ZnBe2S3 in No. 43, lithium on the zinc site; DD-RSH-CAM (remark: further charges may be stable); transition level (+/-) above E_v 0.65 eV; transition level (+/-) below E_c 4.04 eV